Computed values

compound & case & theory & remark & free energy rise between the two structures that determine the ωB97M-V barrier (25 °C) [kJ mol⁻¹] \\
\hline
Si–N bond cleavage in the silicon oxynitride cluster model Si(OSiH$_3$)$_3$-NHSiH$_3$ by F⁻ in aqueous solution & 3 additional explicit H₂O, etchant at 1 mol L⁻¹, associative reaction path & B3LYP-D4/C-PCM & this method missed its lab check; ωB97M-V's Si-N barriers are far below those from measured etch rates & 91.1 \\
aqueous cleavage of the Si-C bond of Si(OH)3-CH2OH (a cluster model of a low-k film, as made or after a plasma) by OH⁻ & 3 additional explicit H₂O, etchant at 1 mol L⁻¹, associative reaction path & B3LYP-D4/C-PCM & this method missed its lab check & 138.9 \\
reaction in which H$_2$O$_2$ oxidizes the Si-Si bond of the silicon model cluster SiH(SiH$_3$)(OH)-SiH$_3$ in water & 3 extra explicit waters, c(etchant) = 1 mol/L, oxidation in one step & B3LYP-D4/C-PCM & this method missed its lab check; a lower path may exist & 100.6 \\
solution-phase oxidation by HO$_2$⁻ of the Si–Si linkage in SiF$_3$–SiH$_3$ (a cluster mimicking silicon, with water as solvent) & 3 additional explicit water molecules, 1 M etchant, stepwise oxidation & B3LYP-D4/C-PCM & this method missed its lab check & 62.8 \\